Simulation summary

According to EAM (force field), PdAg (space group Fd-3m) has a volume of 15.7 Å3/atom.
According to HSE06, Pd2Zn3 (space group P-3m1) (+1% (0001) biaxial strain) has a calculated energy band gap of 0.00 eV.
According to r2SCAN, Co2WSi3 (space group P-4m2) has a Hill shear modulus of 114.5 GPa, a modulus of elasticity (Hill average) of 292.2 GPa, a C11 of 396.4 GPa, a C12 of 104.5 GPa and a C13 of 145.4 GPa.
At the HSE06+D3 level, TiSnPtS6 (space group R3) (+1% biaxial strain in the (0001) plane) shows a volume of 21.3 Å3/atom.
According to r2SCAN, BaCaTi2O6 (space group Cm) (in the unit cell of BaSrTi2O6) has a mean distance to the closest neighbouring atom of 2.030 Å and an average distance from the Ca site to its 12 nearest neighbors of 2.767 Å.
At the PBEsol+DMFT level, HfGa2-type TiAl2 shows a largest persistent d-electron local moment in the paramagnet of 0.086 μB, a largest instantaneous d-shell magnetic moment of 1.651 μB and a QP mass enhancement of 1.148.
According to vdW-DF-C09, SrCaMo2O8 (space group I-4) has a harmonic mean of the directional hole effective masses of 2.314 m_e.
According to PET-OMAD-S (machine-learned potential), Ta2Cr3C2N3 (space group P3m1) has a volume of 9.2 Å3/atom.